DFT results

formula & case & theory & remark & bulk-referenced ionization potential on the side with the higher vacuum level [eV] & IP (bulk VBM, lower-vacuum-level side) [eV] \\
\hline
isolated slab with 8 metal-atom layers built from bulk non-polar Pbcn Hf₀.₅Zr₀.₅O₂ in the (011) orientation & indexed on a 4.9 × 5.7 × 5.2 Å cell, Hf and Zr in alternate planes, with 3 H2O taken up on each face per 38 Å² cell & r2SCAN+rVV10 & the same calculation in HSE06 missed its lab check; sensitive to the arrangement of H; the k-mesh can miss a band edge & 6.74 & 6.50 \\